DFT results

Compound  Symmetry  Case  Theory  Remark  Result
SnNi$_{6}$Se$_{2}$  Cm  tin-site gallium (Ga$_{Sn}$), 1/4 substitution  PET-OMat-S (machine-learned potential)  -  substitution energy E$_{sub}$ -0.44 eV
HgAg$_{2}$GeSe$_{2}$Te$_{2}$ (1 1 0)  Fmm2  12.3 Å thick film  r2SCAN  doubtful: the cells may differ in a second way, such as a distortion that only some of them made, so their differences needn't come from the stated change  computed lowest direct bandgap 0.922 eV
In$_{4}$Au$_{5}$Co  Cm  -  PET-OMat-S (machine-learned potential)  -  heat of formation -0.11 eV per atom
Al4InGaP4As2  Cm  -  LAK  doubtful: it includes the strain energy of another functional's geometry  heat of formation -0.62 eV per atom
LaScSe2  R-3m  -  HSE12s  -  computed bandgap 0.00 eV
ordered RbMg$_{0.5}$Cd$_{0.5}$F$_{3}$  Fm$\bar{3}$m  neutral fluorine self-interstitial (F$_{i}$), 30-site supercell  HSE06  -  computed largest eigenvalue gap in the neighborhood of the Fermi level 3.966 eV; computed HOMO-LUMO gap 3.352 eV; net spin magnetisation per cell 1 μB; maximum spin magnetic moment on a single atom 0.495 μB
Zr$_{2}$MnIn$_{2}$S$_{6}$  C2/m  -  PBEsol  not the ground state; without LO-TO splitting  highest phonon wavenumber at q = 0 (without LO–TO splitting) 311 cm⁻¹
V$_{5}$Ti  C2/m  titanium-site hafnium (Hf$_{Ti}$), 1/4 substitution  HSE06  -  substitution energy E$_{sub}$ 0.25 eV
CrCaF$_{6}$  R$\bar{3}$  calcium-site zinc (Zn$_{Ca}$), 1/4 substitution  HSE06  doubtful  computed largest eigenvalue gap in the neighborhood of the Fermi level 3.094 eV
AuNiPt$_{4}$ (1 0 1)  P4/mmm  10.7 Å thick film  PBEsol  -  density of states within about 0.2 eV of the Fermi energy 1.409 states/eV per atom; spin polarization near the Fermi level -28.59 %; maximum spin magnetic moment on a single atom 0.886 μB
In2Ga2Al3N7  Cm  Mg substituting for Al (site 3 of 3), 1 in 6  HSE06  doubtful: it includes the strain energy of another functional's geometry  substitution energy E$_{sub}$ 3.58 eV
CrLiSe$_{2}$ (11$\bar{2}$0)  P$\bar{3}$m1  10.9 Å thick film  PBEsol  -  work function φ 4.76 eV
VTi$_{2}$C (11$\bar{2}$0)  P6$_{3}$/mmc  5.9 Å thick film  PET-OMat-S (machine-learned potential)  -  γ$_{surf}$ 2.03 J m⁻²
AlCuIrNb  F$\bar{4}$3m  aluminum-site tin (Sn$_{Al}$), 1/8 substitution  r2SCAN  -  substitution energy E$_{sub}$ 1.66 eV
CsTlCu2Cl4  I222  (100) surface, 14.7 Å film  PBEsol  -  computed lowest direct bandgap 2.713 eV
InRuO$_{4}$ (0 1 0)  P2/c  11.4 Å thick film  PBEsol  not the ground state; doubtful  γ$_{surf}$ 0.99 J m⁻²
ordered Ga$_{0.75}$Al$_{0.25}$P$_{0.25}$Sb$_{0.75}$ (11$\bar{2}$0)  P3m1  4.2 Å thick film  LDA  -  computed lowest direct bandgap 1.524 eV
Cu$_{2}$NiMo  P4mm  -  r2SCAN  -  a-axis lattice constant 2.594 Å; lattice parameter c 7.259 Å
Al$_{6}$Pt$_{2}$TaTi$_{3}$  Imm2  neutral titanium antisite on the aluminum site (Ti$_{Al}$) (site 4 of 6), 24 atoms per supercell, pure elements as reference  MACE-MPA-0 (machine-learned potential)  -  E$_{form}$ 0.79 eV
Zr2Ir2SiGe  Pmn21  -  r2SCAN  -  mean bond length at the Si site for 9-fold coordination 2.662 Å
Rh$_{2}$MoTi$_{3}$  P$\bar{3}$m1  rhodium-site ruthenium (Ru$_{Rh}$) (next to 8 Ti), 1/12 substitution  HSE06  -  density of states within about 0.4 eV of the Fermi energy 0.220 states/eV per atom
Mg$_{8}$Sb$_{3}$AsN$_{2}$  Amm2  -  r²SCAN+D4  doubtful: it includes the strain energy of another functional's geometry  heat of formation -0.65 eV per atom
Li2O  P42/mnm  (001) surface, 18.4 Å film  HSE06  -  computed lowest direct bandgap 4.494 eV
TiNi2  P63/mmc  (10-10) surface, 8.1 Å film  HSE06  -  work function φ 4.00 eV